DFT (r2SCAN) run on HfZrIr (Pnma) finished: volume-specific absorption cross-section σ_abs/V of a small sphere in H₂O (400–700 nm) = 13 μm²/μm³, volume-specific absorption cross-section σ_abs/V of a small sphere in H₂O (700–1350 nm) = 5.0 μm²/μm³
r2SCAN+rVV10 run on Y4Sb2TeSe (P2/m) finished: volume-specific absorption cross-section σ_abs/V of a small sphere in H₂O (400–700 nm) = 12 μm²/μm³, volume-specific absorption cross-section σ_abs/V of a small sphere in H₂O (700–1350 nm) = 18 μm²/μm³
DFT (r2SCAN) run on SrIr3Si7 (R-3c) finished: volume-specific absorption cross-section σ_abs/V of a small sphere in H₂O (400–700 nm) = 6.9 μm²/μm³, volume-specific absorption cross-section σ_abs/V of a small sphere in H₂O (700–1350 nm) = 4.0 μm²/μm³
DFT (r2SCAN) run on CaAg4Au4 (I4/mmm) finished: volume-specific absorption cross-section σ_abs/V of a small sphere in H₂O (400–700 nm) = 37 μm²/μm³, volume-specific absorption cross-section σ_abs/V of a small sphere in H₂O (700–1350 nm) = 3.2 μm²/μm³